cubic GaN(110) with an OsSb<sub>2</sub>(110) overlayer
functional: r2SCAN+rVV10 with HSE06 band edges
valence band offset (OsSb<sub>2</sub> relative to GaN): 1.09 eV
conduction band offset (OsSb<sub>2</sub> relative to GaN): -1.03 eV

W<sub>2</sub>C(010) with a LaMg<sub>3</sub>(111) overlayer
functional: r2SCAN+rVV10
W<sub>sep</sub>: 3.93 J/m^2
shortest film–substrate distance: 2.24 Å

Si(100) with a Bi<sub>2</sub>GeO<sub>5</sub>(110) overlayer, lattice match 2
functional: r2SCAN+rVV10 with HSE06 band edges
valence band offset (Bi<sub>2</sub>GeO<sub>5</sub> relative to Si): -2.15 eV
conduction band offset (Bi<sub>2</sub>GeO<sub>5</sub> relative to Si): 0.267 eV

Cu(100) with a ZrGe<sub>2</sub>(010) overlayer
functional: r2SCAN+rVV10
shortest film–substrate distance: 2.38 Å

P213 CoSi(111) on P63mc AlN(0001)A
functional: r2SCAN+rVV10
shortest film–substrate distance: 1.82 Å
interface dipole Δ: 2.27 eV

RuAl<sub>2</sub>(001) with a MoO<sub>3</sub>(100) overlayer
functional: r2SCAN+rVV10 with HSE06 band edges
valence band offset (MoO<sub>3</sub> relative to RuAl<sub>2</sub>): -3.40 eV
conduction band offset (MoO<sub>3</sub> relative to RuAl<sub>2</sub>): -0.791 eV

CaMg<sub>2</sub>As<sub>2</sub>(0001) with a PbSe(111) overlayer
functional: r2SCAN+rVV10
W<sub>sep</sub>: 0.772 J/m^2
shortest film–substrate distance: 2.67 Å
interface dipole Δ: 0.0417 eV

Pnma Ni2Si(101) on Cmcm DyCl3(010)
functional: r2SCAN+rVV10
remark: this method failed a lab check: work of separation
W<sub>sep</sub>: 0.482 J/m^2